{"formula": "RbFe2As2", "sg": "I4/mmm", "xc": "DFT-PBE", "N(E) within ~0.2 eV of E_F [states/eV per atom]": 0.789, "spin polarization near E_F [%]": -63.58, "maximum spin magnetic moment on a single atom [μ_B]": 0.960}
{"formula": "L12 Fe3Ni", "sg": "Pm-3m", "xc": "DFT-PBEsol", "N(E) within ~0.2 eV of E_F [states/eV per atom]": 1.334, "average band velocity magnitude at E_F [10⁵ m/s]": 2.583, "maximum spin magnetic moment on a single atom [μ_B]": 2.316}
{"formula": "MnIrSi", "sg": "Pnma", "case": "(010) surface, 3.9 Å film", "xc": "DFT-PBE", "N(E) within ~0.2 eV of E_F [states/eV per atom]": 0.834, "spin polarization near E_F [%]": -42.24, "maximum spin magnetic moment on a single atom [μ_B]": 3.754}
{"formula": "Li-Mg compound Li5Mg", "sg": "P-62m", "case": "(10-10)-oriented surface, 13.7 Å thin film", "xc": "DFT-PBEsol", "N(E) within ~0.2 eV of E_F [states/eV per atom]": 0.548}
{"formula": "FeCoNi", "sg": "I4mm", "case": "(100) surface, 6.1 Å film", "xc": "DFT (LDA)", "N(E) within ~0.2 eV of E_F [states/eV per atom]": 1.088, "spin polarization near E_F [%]": -65.86, "maximum spin magnetic moment on a single atom [μ_B]": 2.960}
{"formula": "B20 nickel monosilicide", "sg": "P213", "case": "(001)-oriented surface, 4.5 Å thin film", "xc": "DFT (LDA)", "N(E) within ~0.2 eV of E_F [states/eV per atom]": 0.405}
{"formula": "Nb-Rh compound NbRh", "sg": "P4/mmm", "case": "(110)-oriented surface, 4.0 Å thin film", "xc": "DFT-r2SCAN", "N(E) within ~0.2 eV of E_F [states/eV per atom]": 1.147}
{"formula": "Ag2GeO3", "sg": "Pmmn", "case": "(100) surface, 7.6 Å film", "xc": "DFT-PBEsol", "remark": "doubtful", "N(E) within ~0.2 eV of E_F [states/eV per atom]": 0.153}
{"formula": "Ti2SiGe", "sg": "C2/m", "case": "(010) surface, 3.6 Å film", "xc": "DFT-PBEsol", "N(E) within ~0.2 eV of E_F [states/eV per atom]": 1.443}
{"formula": "Ti5Te2Se2", "sg": "C2/m", "case": "(110) surface, 6.7 Å film", "xc": "DFT-PBEsol", "N(E) within ~0.2 eV of E_F [states/eV per atom]": 1.111}
{"formula": "Ti-Mo compound Ti2Mo3", "sg": "C2/m", "xc": "RPBE", "N(E) within ~0.2 eV of E_F [states/eV per atom]": 1.014}
{"formula": "Nb2CN", "sg": "R-3m", "case": "(11-20)-oriented surface, 6.3 Å thin film", "xc": "DFT-r2SCAN", "N(E) within ~0.2 eV of E_F [states/eV per atom]": 0.531}
{"formula": "ordered Zr0.5Ti0.5Se2", "sg": "P2/m", "case": "ultrathin sheet, 1 layer thick", "xc": "DFT (LDA)", "remark": "doubtful", "N(E) within ~0.2 eV of E_F [states/eV per atom]": 0.171}
{"formula": "orthorhombic silver(II) fluoride", "case": "ultrathin sheet, 4-layer-thick film", "xc": "rev-vdW-DF2", "N(E) within ~0.2 eV of E_F [states/eV per atom]": 0.597}
{"formula": "Ag-In compound Ag3In", "sg": "C2/m", "case": "(100)-oriented surface, 15.1 Å thin film", "xc": "DFT-r2SCAN", "N(E) within ~0.2 eV of E_F [states/eV per atom]": 0.285}
{"formula": "IrPtSi2", "sg": "Pmc21", "case": "(010) surface, 18.1 Å film", "xc": "DFT-PBEsol", "N(E) within ~0.2 eV of E_F [states/eV per atom]": 0.173}
{"formula": "manganese germanide (Mn3Ge)", "sg": "Pm-3m", "case": "(111)-oriented surface, 8.3 Å thin film", "xc": "WC", "N(E) within ~0.2 eV of E_F [states/eV per atom]": 1.317, "spin polarization near E_F [%]": 14.03, "maximum spin magnetic moment on a single atom [μ_B]": 2.035}
{"formula": "ZrSi2 (zirconium disilicide)", "case": "thin film exposing the (001) face, thickness of about 9 Å, with substitution of the outermost Zr by Hf", "xc": "DFT-PBEsol", "N(E) within ~0.2 eV of E_F [states/eV per atom]": 0.372}
{"formula": "Ni-Ag compound Ni2Ag3", "sg": "C2/m", "xc": "DFT-PBEsol", "remark": "doubtful", "N(E) within ~0.2 eV of E_F [states/eV per atom]": 0.793, "spin polarization near E_F [%]": -36.45}
{"formula": "dhcp Pd", "sg": "P63/mmc", "case": "(0001) surface, 6.8 Å film", "xc": "DFT-PBEsol", "N(E) within ~0.2 eV of E_F [states/eV per atom]": 2.415}
{"formula": "HfRu", "case": "(110) film, about 9 Å thick", "xc": "MS2", "N(E) within ~0.2 eV of E_F [states/eV per atom]": 0.584}
{"formula": "NbSiC2", "sg": "P3m1", "case": "(11-20) surface, 9.7 Å film", "xc": "DFT-PBEsol", "N(E) within ~0.2 eV of E_F [states/eV per atom]": 0.386}
{"formula": "Ni-Cu compound NiCu", "sg": "P-6m2", "case": "(11-20)-oriented surface, 4.9 Å thin film", "xc": "DFT-PBEsol", "remark": "doubtful", "N(E) within ~0.2 eV of E_F [states/eV per atom]": 1.402}
{"formula": "Ta", "sg": "Im-3m", "xc": "DFT-PBE", "N(E) within ~0.2 eV of E_F [states/eV per atom]": 1.306, "average band velocity magnitude at E_F [10⁵ m/s]": 6.119}
{"formula": "ordered MnSi0.5Ge0.5", "sg": "P21", "case": "(100)-oriented surface, 13.8 Å thin film", "xc": "DFT-PBE", "N(E) within ~0.2 eV of E_F [states/eV per atom]": 0.653, "spin polarization near E_F [%]": -22.33, "maximum spin magnetic moment on a single atom [μ_B]": 2.774}
{"formula": "titanium tin selenide (TiSn2Se6)", "sg": "C2/m", "xc": "DFT (LDA)", "N(E) within ~0.2 eV of E_F [states/eV per atom]": 0.316}
{"formula": "Al2CS", "sg": "R3m", "case": "(11-20) surface, 10.2 Å film", "xc": "DFT-PBE", "N(E) within ~0.2 eV of E_F [states/eV per atom]": 0.242}
{"formula": "HfTiGeSi3", "sg": "C2", "case": "(100)-oriented surface, 6.4 Å thin film", "xc": "DFT-PBE", "N(E) within ~0.2 eV of E_F [states/eV per atom]": 0.568}
{"formula": "Fe-Co compound Fe3Co", "sg": "Immm", "case": "(010)-oriented surface, 7.9 Å thin film", "xc": "DFT-r2SCAN", "N(E) within ~0.2 eV of E_F [states/eV per atom]": 0.622, "spin polarization near E_F [%]": -58.70, "maximum spin magnetic moment on a single atom [μ_B]": 2.914}
{"formula": "magnesium zinc silicide (Mg2ZnSi2)", "sg": "P2/c", "xc": "DFT-r2SCAN", "N(E) within ~0.2 eV of E_F [states/eV per atom]": 0.186}
{"formula": "hafnium titanium nitride (HfTiN)", "sg": "Pmn21", "case": "(100)-oriented surface, 7.8 Å thin film", "xc": "DFT-PBEsol", "N(E) within ~0.2 eV of E_F [states/eV per atom]": 0.825}
{"formula": "Ta-Cu compound TaCu", "sg": "R-3m", "case": "(11-20)-oriented surface, 8.3 Å thin film", "xc": "DFT-PBEsol", "remark": "doubtful", "N(E) within ~0.2 eV of E_F [states/eV per atom]": 0.865}